At the AM05 level, La4InSbSe2 (space group P2/m) (remark: doubtful: it includes the strain energy of another functional's geometry) shows a formation energy of -1.35 eV/atom.

According to DFT-PBEsol, CaC4O4 (space group I41/amd) (uniaxially strained by -1.6% along [100]) (remark: doubtful) has a hole mass (harmonic mean over directions) of 2.562 m_e.